(Y, P) co-doped TiO₂ in the α-PbO₂ structure (1 Y and 1 P on Ti sites per 16 f.u.), lowest arrangement found, stress-free; PBEsol (remark: the same calculation in r2SCAN+rVV10 missed its lab check; the rutile cell can't hold a distortion that may lower it; the α-PbO2-type cell is partly reconstructed; these methods wrongly put other TiO2 phases below rutile; the α-PbO2-type cell's phonons weren't tested); energy difference ΔE relative to the rutile structure: -41.5 meV per formula unit
TiO₂:Sr (α-PbO₂ structure, 1 Sr_Ti and 1 V_O in the 12-f.u. cell), lowest arrangement found, stress-free; HSE06 on r²SCAN+rVV10 geometries (remark: the same calculation in r2SCAN+rVV10 missed its lab check; the rutile cell is probably only metastable; the rutile cell is partly reconstructed; the rutile cell can't hold a distortion that may lower it; the α-PbO2-type cell is partly reconstructed; these methods wrongly put other TiO2 phases below rutile; the α-PbO2-type cell's phonons weren't tested); energy difference ΔE relative to the rutile structure: -11.7 meV per formula unit
(Sc, Mo) co-doped TiO₂ in the α-PbO₂ structure (2 Sc and 1 Mo on Ti sites per 16 f.u.), lowest arrangement found, stress-free; HSE06 on r²SCAN+rVV10 geometries (remark: the same calculation in r2SCAN+rVV10 missed its lab check; the rutile cell can't hold a distortion that may lower it; these methods wrongly put other TiO2 phases below rutile; the α-PbO2-type cell's phonons weren't tested); energy difference ΔE relative to the rutile structure: -25.2 meV per formula unit
α-PbO₂-phase TiO₂ with 1 Gd on the Ti sublattice and 1 F on the O sublattice per 16-f.u. supercell, lowest arrangement found, stress-free; HSE06 on r²SCAN+rVV10 geometries (remark: the same calculation in r2SCAN+rVV10 missed its lab check; the rutile cell can't hold a distortion that may lower it; the α-PbO2-type cell is partly reconstructed; the frozen 4f shell biases this method; these methods wrongly put other TiO2 phases below rutile; the α-PbO2-type cell's phonons weren't tested); energy difference ΔE relative to the rutile structure: -23.7 meV per formula unit